Compound & Case & Method & Remark & Initial-state contribution to the O 1s binding energy shift from the average over O atoms in the defect-free film [eV] & Initial-state O 1s core-level binding energy shift relative to the same atom in the defect-free structure [eV] \\
\hline
non-crystalline InGaZnO$_4$ formed by cooling at 270 kelvin per picosecond & O atom (bonded to 1 In, 1 Ga and 2 Zn; 3.26 Å from the defect) at interstitial H (charge -1; as a hydroxyl; nearest metals Zn at 2.4 Å, Zn at 2.4 Å, In at 2.5 Å, Ga at 2.6 Å and In at 2.6 Å) & r2SCAN & not checked against measurements; a learned potential made the glass; metals trap two of the electrons, and in HSE06 such forms are almost never as stable as charge +1; without the cell's charged background, about 0.2 eV higher per unit of positive charge; with the core hole its sign may differ & 0.17 & 0.01 \\